First-principles data

* CuGeSbTe [No. 160], on the lattice of CuGeAsTe: v2-sregTM electronic DOS in a window of about ±0.2 eV centered on the Fermi energy 0.166 states/eV per atom, Fermi-surface average of v_F 5.337 10⁵ m/s
* Y3In [No. 123]: PBEsol electronic DOS in a window of about ±0.2 eV centered on the Fermi energy 1.186 states/eV per atom, Fermi-surface average of v_F 2.297 10⁵ m/s, arithmetic mean of the Voigt and Reuss shear moduli 25.81 GPa, isotropic Young's modulus in the Voigt–Reuss–Hill (VRH) scheme 65.77 GPa, elastic stiffness coefficient c11 73.43 GPa, elastic stiffness coefficient c12 28.17 GPa
* NbGa [No. 63], -1% biaxial strain in the (010) plane: r²SCAN (remark: doubtful: the average over energy may be far from the value at the Fermi level itself, and can even change the other way) electronic DOS in a window of about ±0.2 eV centered on the Fermi energy 0.242 states/eV per atom
* MgY3N [No. 221], -1.5% biaxial strain in the (001) plane: LDA (VWN) (remark: doubtful: the average over energy may be far from the value at the Fermi level itself, and can even change the other way) electronic DOS in a window of about ±0.2 eV centered on the Fermi energy 1.066 states/eV per atom
* antiperovskite La3AlC: HSEsol electronic DOS in a window of about ±0.2 eV centered on the Fermi energy 0.499 states/eV per atom
* Cr3Si [No. 223]: r²SCAN electronic DOS in a window of about ±0.2 eV centered on the Fermi energy 0.649 states/eV per atom
* RbO2F2 [No. 12]: PBEsol+D3(BJ) electronic DOS in a window of about ±0.2 eV centered on the Fermi energy 0.855 states/eV per atom
* ordered Si2.5Ge1.5C [No. 160]: optPBE-vdW electronic DOS in a window of about ±0.2 eV centered on the Fermi energy 0.126 states/eV per atom
* RuTeF [No. 156]: r2SCAN-L electronic DOS in a window of about ±0.2 eV centered on the Fermi energy 0.703 states/eV per atom, Fermi-surface average of v_F 1.752 10⁵ m/s, electron spin polarization in an energy window around E_F -99.96 %, maximum local spin moment 0.991 μB
* ZrAuCuSn [No. 216]: rMS-RPBEl electronic DOS in a window of about ±0.2 eV centered on the Fermi energy 0.411 states/eV per atom
* CoNi2InSb [No. 156]: HSE06 electronic DOS in a window of about ±0.2 eV centered on the Fermi energy 0.486 states/eV per atom
* Ti2RhAl5 [No. 65]: r²SCAN electronic DOS in a window of about ±0.2 eV centered on the Fermi energy 0.539 states/eV per atom
* Mg2CdPt3Zn2 [No. 71]: r2SCAN+rVV10 electronic DOS in a window of about ±0.2 eV centered on the Fermi energy 0.251 states/eV per atom
* Hf4ZnGaC2 [No. 187]: WC electronic DOS in a window of about ±0.2 eV centered on the Fermi energy 0.499 states/eV per atom
* Ta2O3 [No. 15]: SCAN electronic DOS in a window of about ±0.2 eV centered on the Fermi energy 0.201 states/eV per atom
* Ba2Au4ZnGaIn2 [C222], +2% biaxial strain in the (001) plane: r2SCAN+SOC (remark: doubtful) electronic DOS in a window of about ±0.2 eV centered on the Fermi energy 0.512 states/eV per atom